{"formula": "4H-SiC", "sg": "P63mc", "case": "Sn on C's site, 4H polytype, hexagonal (h) C site, neutral, 1e20 defects/cm³, averaged over directions", "xc": "PBEsol (partly with r2SCAN force constants) + T-matrix and Boltzmann transport", "remark": "the same calculation in r2SCAN missed its lab check; from a small supercell, whose images affect the defect strongly", "relative reduction in κph (300 K) [%]": 68, "extra thermal resistivity at T = 300 K [m K/kW]": 5.0}
{"formula": "α-Al2O3", "case": "strontium atom occupying an aluminum lattice site (Sr_Al), charge state -1, off-center Sr, free-carrier scattering neglected, defect concentration 1×10²⁰ cm⁻³, directionally averaged", "xc": "PBEsol (partly with r2SCAN force constants) + T-matrix and Boltzmann transport", "remark": "the same calculation in r2SCAN missed its lab check on dopants that give free carriers; the defect's scattering is probably a little low", "relative reduction in κph (300 K) [%]": 29, "extra thermal resistivity at T = 300 K [m K/kW]": 11}
{"formula": "diamond (C)", "case": "substitutional bromine (Br_C), +1 charge state, 1 × 10²⁰ defects per cm³, excluding phonon scattering by free carriers", "xc": "HSE06 (partly with r2SCAN force constants) + T-matrix and Boltzmann transport", "remark": "the same calculation in r2SCAN missed its lab check on dopants that give free carriers; from a small supercell, whose images affect the defect strongly; the force constants are rough", "relative reduction in κph (300 K) [%]": 83, "extra thermal resistivity at T = 300 K [m K/kW]": 1.9}
{"formula": "zinc-blende GaP", "sg": "F-43m, cubic", "case": "boron atom occupying a gallium lattice site (B_Ga), N_defect = 1E+20 cm-3, zero defect charge", "xc": "HSE06 (partly with r2SCAN force constants) + T-matrix and Boltzmann transport", "remark": "the same calculation in r2SCAN missed its lab check", "relative reduction in κph (300 K) [%]": 44, "extra thermal resistivity at T = 300 K [m K/kW]": 6.9}
{"formula": "ZnInGaO4", "sg": "R3m, rhombohedral", "case": "magnesium atom occupying a zinc lattice site (Mg_Zn), ordered structural model, uncharged defects at 1 × 10²⁶ m⁻³, orientation-averaged", "xc": "PBEsol (partly with r2SCAN force constants) + T-matrix and Boltzmann transport", "remark": "the same calculation in r2SCAN missed its lab check; the real, disordered material conducts heat much less well; probably a little high, from the phonon mesh", "relative reduction in κph (300 K) [%]": 5.3, "extra thermal resistivity at T = 300 K [m K/kW]": 2.4}
{"formula": "MgO", "sg": "Fm-3m", "case": "interstitial C, neutral, 2 unpaired electrons, 1e20 defects/cm³", "xc": "HSE06 (partly with r2SCAN force constants) + T-matrix and Boltzmann transport", "remark": "the same calculation in r2SCAN missed its lab check; leaves out scattering by the defect's spin or reorientation", "relative reduction in κph (300 K) [%]": 27, "extra thermal resistivity at T = 300 K [m K/kW]": 6.8}
{"formula": "zinc-blende InP", "sg": "F-43m, cubic", "case": "arsenic atom occupying an indium lattice site (As_In), +2 charge state, 1 × 10²⁰ defects per cm³, excluding phonon scattering by free carriers", "xc": "r2SCAN + T-matrix and Boltzmann transport", "remark": "this method missed its lab check on dopants that give free carriers; the defect's scattering is probably a little low", "relative reduction in κph (300 K) [%]": 49, "extra thermal resistivity at T = 300 K [m K/kW]": 15}
{"formula": "diamond cubic Si", "sg": "Fd-3m, cubic", "case": "substitutional zinc (Zn_Si), neutral defect with 2 unpaired electrons, concentration 1 × 10²⁰ cm⁻³", "xc": "r2SCAN + T-matrix and Boltzmann transport", "remark": "this method missed its lab check; leaves out scattering by the defect's spin or reorientation; rough, as its electronic state depends on the k-points; sensitive to a small gap between the defect's levels", "relative reduction in κph (300 K) [%]": 57, "extra thermal resistivity at T = 300 K [m K/kW]": 8.2}
{"formula": "cubic AlAs", "case": "interstitial silicon (Si_i), +2 charge state, 1 × 10²⁰ defects per cm³, excluding phonon scattering by free carriers", "xc": "r2SCAN + T-matrix and Boltzmann transport", "remark": "this method missed its lab check on dopants that give free carriers; the defect's scattering is probably a little low", "relative reduction in κph (300 K) [%]": 72, "extra thermal resistivity at T = 300 K [m K/kW]": 26}
{"formula": "2H-AlN", "case": "sodium atom occupying an aluminum lattice site (Na_Al), direction-averaged, q = -2, n_def = 1e20 cm⁻³, carrier-phonon scattering not included", "xc": "HSE06 (partly with r2SCAN force constants) + T-matrix and Boltzmann transport", "remark": "the same calculation in r2SCAN missed its lab check on dopants that give free carriers; the defect's scattering is probably a little low", "relative reduction in κph (300 K) [%]": 49, "extra thermal resistivity at T = 300 K [m K/kW]": 2.8}
{"formula": "rutile GeO2", "case": "fluorine atom occupying an oxygen lattice site (F_O), direction-averaged, q = +1, n_def = 1e20 cm⁻³, carrier-phonon scattering not included", "xc": "PBEsol (partly with r2SCAN force constants) + T-matrix and Boltzmann transport", "remark": "the same calculation in r2SCAN missed its lab check on dopants that give free carriers; the defect's scattering is probably a little low", "relative reduction in κph (300 K) [%]": 8.8, "extra thermal resistivity at T = 300 K [m K/kW]": 2.2}
{"formula": "zinc-blende BP", "case": "interstitial chromium (Cr_i), N_defect = 1E+20 cm-3, zero defect charge", "xc": "r2SCAN + T-matrix and Boltzmann transport", "remark": "this method missed its lab check", "relative reduction in κph (300 K) [%]": 63, "extra thermal resistivity at T = 300 K [m K/kW]": 3.6}
{"formula": "wurtzite ZnO", "sg": "P63mc", "case": "Fe on Zn's site, charge +1, 5 unpaired electrons, no free-carrier scattering, 1e20 defects/cm³, averaged over directions", "xc": "r2SCAN + T-matrix and Boltzmann transport", "remark": "this method missed its lab check on dopants that give free carriers; the defect's scattering is probably a little low; leaves out scattering by the defect's spin or reorientation", "relative reduction in κph (300 K) [%]": 7.5, "extra thermal resistivity at T = 300 K [m K/kW]": 1.7}
{"formula": "zinc-blende GeSi", "sg": "F-43m, cubic", "case": "selenium atom occupying a germanium lattice site (Se_Ge), ordered model, q = +1, S = 1/2, without phonon-carrier scattering, n_def = 1×10²⁰ cm⁻³", "xc": "PBEsol (partly with r2SCAN force constants) + T-matrix and Boltzmann transport", "remark": "the same calculation in r2SCAN missed its lab check on dopants that give free carriers; leaves out scattering by the defect's spin or reorientation; from a small supercell, whose images affect the defect strongly; the real, disordered material conducts heat much less well", "relative reduction in κph (300 K) [%]": 57, "extra thermal resistivity at T = 300 K [m K/kW]": 12}
{"formula": "c-BN", "case": "interstitial nickel (Ni_i), N_defect = 1E+20 cm-3, zero defect charge", "xc": "HSE06 (partly with r2SCAN force constants) + T-matrix and Boltzmann transport", "remark": "the same calculation in r2SCAN missed its lab check", "relative reduction in κph (300 K) [%]": 75, "extra thermal resistivity at T = 300 K [m K/kW]": 3.3}
{"formula": "c-In2O3", "case": "gallium atom occupying an indium lattice site (Ga_In), S6 site of the In sublattice, no net charge, 1x10^20 defects per cm^3", "xc": "PBEsol (partly with r2SCAN force constants) + T-matrix and Boltzmann transport", "remark": "the same calculation in r2SCAN missed its lab check", "relative reduction in κph (300 K) [%]": 2.8, "extra thermal resistivity at T = 300 K [m K/kW]": 2.3}
{"formula": "cubic BAs", "sg": "F-43m", "case": "Si on As's site, charge -1, no free-carrier scattering, 1e20 defects/cm³", "xc": "PBEsol (partly with r2SCAN force constants) + T-matrix and Boltzmann transport", "remark": "the same calculation in r2SCAN missed its lab check on dopants that give free carriers", "relative reduction in κph (300 K) [%]": 80, "extra thermal resistivity at T = 300 K [m K/kW]": 3.2}
{"formula": "diamond-cubic Ge", "sg": "Fd-3m, cubic", "case": "substitutional zirconium (Zr_Ge), 1×10²⁰ cm⁻³ neutral defects, Zr displaced from the lattice site after relaxation", "xc": "HSE06 (partly with r2SCAN force constants) + T-matrix and Boltzmann transport", "remark": "the same calculation in r2SCAN missed its lab check; from a small supercell, whose images affect the defect strongly", "relative reduction in κph (300 K) [%]": 54, "extra thermal resistivity at T = 300 K [m K/kW]": 17}